DFT results

We ran HISS on Zn2MnN3 (space group Cmc21, No. 36) (remark: not the ground state) and found that its net magnetic moment is 0.3 μB/atom.